Simulation summary

gaseous GaMe2(NSi2H6), name: (disilylamido)dimethylgallium
functional: ωB97M-V//ωB97X-D3(BJ)
Ga 4p share of the extra electron's orbital in the relaxed anion: 49 %
Ga 4s share of the extra electron's orbital in the relaxed anion: 18 %
C 2p share of the extra electron's orbital in the relaxed anion: 9 %
H 1s share of the extra electron's orbital in the relaxed anion: 6 %
share of the extra electron's orbital in the relaxed anion that lies outside the free atoms' occupied shells: 8 %
root-mean-square radius of the extra electron's orbital in the relaxed anion: 2.2 Å

biaxially strained H-covered Si(001)-(2×1), ε = −1.5%, neutral C atom on Si's site, lateral cell area of 2.29 nm²
functional: r²SCAN+rVV10
remark: this method missed its lab check
segregation energy from the ninth atomic layer to the top atomic layer (negative if favourable): -0.85 eV
segregation energy from the ninth atomic layer to the second atomic layer (negative if favourable): -0.53 eV
segregation energy from the ninth atomic layer to the third atomic layer (between the dimer rows) (negative if favourable): 0.38 eV
segregation energy from the ninth atomic layer to the third atomic layer (under a dimer row) (negative if favourable): -0.58 eV
segregation energy from the ninth atomic layer to the fourth atomic layer (between the dimer rows) (negative if favourable): 0.26 eV
segregation energy from the ninth atomic layer to the fourth atomic layer (under a dimer row) (negative if favourable): -0.43 eV

surface step Al(C2H5)3* + IrF6* → Al(C2H5)3F* + IrF5* on the Al/Ir-terminated (110) face of IrAl
functional: harmonic transition-state theory on rev-vdW-DF2
remark: this method missed its lab check on barriers; a bond is so stretched that an adsorbate may be little more than its pieces; the surface itself rearranges; the barrier may be far too high, as the path may not begin at the reactant's lowest pose; only an estimate, as no saddle converged
log10 of the forward rate constant in s⁻¹ (200 °C, per site at unit coverages): 3.9
log10 of the forward rate constant in s⁻¹ (300 °C, per site at unit coverages): 5.2
log10 of the forward rate constant in s⁻¹ (400 °C, per site at unit coverages): 6.2

quartz (silica) (P3221, #154), vanadium replacing Si, total magnetic moment 1 μB for q = 0 and 2 μB for q = -1
functional: r2SCAN
remark: such values missed their lab check
emission width at 0 K (electron capture at charge 0): 0.67 eV
emission width at 0 K (hole capture at charge -1): 0.65 eV